With r2SCAN+D3(BJ), we obtain for an aluminum-on-gallium substitution in Ti3Ga in Pm-3n (1 out of 8) a density of states within about 0.4 eV of the Fermi energy of 1.233 states/eV per atom.
Calculations on a (010)-oriented surface of uranium diarsenide (UAs2) in Pnma (5.7 Å thick film) with DFT-PBEsol yield a magnetic moment per atom of 0.44 μB per atom.